First-principles data

- HgIrLi₂ (I4/mmm): SG4 formation energy 0.0 eV per atom
- RbGeO (I4/mmm): r2SCAN+rVV10 formation energy -0.9 eV per atom
- Cu₄PdSn (C2): MACE-MPA-0 (machine-learned potential) formation energy -0.1 eV per atom
- CaB₂S₄ (Cccm): LDA (remark: doubtful: it includes the strain energy of another functional's geometry) formation energy -1.1 eV per atom
- TiP₂O₆F₂ (P3̄): vdW-DF-C09 (remark: doubtful: it includes the strain energy of another functional's geometry) formation energy -2.6 eV per atom
- Fe₃CoPtNi₇ (Pmm2): HSE06 (remark: doubtful: it includes the strain energy of another functional's geometry) formation energy -0.3 eV per atom
- WPd₇ (Fm3̄m): PET-OMat-S (machine-learned potential) formation energy 0.0 eV per atom
- Mg₄Sn₃ (Immm): optB88-vdW (remark: doubtful: it includes the strain energy of another functional's geometry) formation energy -0.1 eV per atom
- Cu₃BiS₄ (I4̄2m): MACE-MPA-0 (machine-learned potential) formation energy -0.2 eV per atom
- VCrMnGe (F4̄3m): PBEsol (remark: doubtful) formation energy -0.2 eV per atom
- Hf₃TaNi₄ (P4/mmm): RPA@PBEsol (remark: doubtful: it includes the strain energy of another functional's geometry) formation energy -0.3 eV per atom
- CaBi2NbO6 (R3): HSE06 (remark: doubtful: it includes the strain energy of another functional's geometry) formation energy -2.0 eV per atom